Ti4MoIr3 in I4/mmm, neutral Ir vacancy (site 1 of 2), 32-atom cell by mBEEF → density of states within about 0.4 eV of the Fermi energy 0.536 states/eV per atom
tetragonal Nb₆WRh in I4/mmm, No. 139, Ni-on-Rh substitution, sublattice concentration 1/4 by GGA-PBEsol → density of states within about 0.4 eV of the Fermi energy 0.826 states/eV per atom
tetragonal Ca₂Pd₇GaP₃ in I4̄m2, No. 119, neutral vacancy on the Pd sublattice (site 3 of 4), supercell size: 26 atoms by GGA-PBEsol → density of states within about 0.4 eV of the Fermi energy 0.394 states/eV per atom
tetragonal iridium dioxide in P4₂/mnm, No. 136, Cu-on-Ir substitution, sublattice concentration 1/16 by DFT-LDA → density of states within about 0.4 eV of the Fermi energy 0.548 states/eV per atom, net spin magnetisation per cell 0.001 Bohr magnetons, largest single-site spin moment (m_max) 0.001 Bohr magnetons
trigonal V₁₀Ge₇ in P3̄1m, No. 162, Al-on-Ge substitution (6-fold site), 14.3% Al doping by GGA-PBEsol → density of states within about 0.4 eV of the Fermi energy 0.774 states/eV per atom
orthorhombic Ru₆Al₅P in Immm, No. 71 by r²SCAN → density of states within about 0.4 eV of the Fermi energy 0.549 states/eV per atom
hexagonal TaIrAl in P6̄2m, No. 189, neutral Al-on-Ta antisite, supercell size: 27 atoms by LAK → density of states within about 0.4 eV of the Fermi energy 0.373 states/eV per atom
Cu7GaAl4 in P-1 by HSE → density of states within about 0.4 eV of the Fermi energy 0.179 states/eV per atom
hexagonal Ti₄BiN₂S in P6̄m2, No. 187 by MS0 → density of states within about 0.4 eV of the Fermi energy 0.485 states/eV per atom
CaLa2RhS6 in R-3 by TM → density of states within about 0.4 eV of the Fermi energy 0.641 states/eV per atom
Ru2Ni3Si5 in Cmmm by HSE → density of states within about 0.4 eV of the Fermi energy 0.230 states/eV per atom
orthorhombic ScCu₂Ag₃ in Imm2, No. 44 by MS-PBEl → density of states within about 0.4 eV of the Fermi energy 0.527 states/eV per atom
triclinic Mo₂V₂S₇Se in P1, No. 1, W-on-Mo substitution (next to 5 S and 1 Se), sublattice concentration 1/4 by rVV10 → density of states within about 0.4 eV of the Fermi energy 0.584 states/eV per atom
tetragonal MgHf₂Pd₉ in P4/mmm, No. 123, neutral vacancy on the Pd sublattice (site 4 of 4), supercell size: 24 atoms by HSE → density of states within about 0.4 eV of the Fermi energy 0.245 states/eV per atom
triclinic Ba₂Al₃ in P1̄, No. 2, Hg-on-Al substitution (site 1 of 2), sublattice concentration 1/18 by r²SCAN → density of states within about 0.4 eV of the Fermi energy 0.549 states/eV per atom
tetragonal V₃WMo₄ in P4/mmm, No. 123, neutral vacancy on the W sublattice, supercell size: 32 atoms by r²SCAN+SOC → density of states within about 0.4 eV of the Fermi energy 0.745 states/eV per atom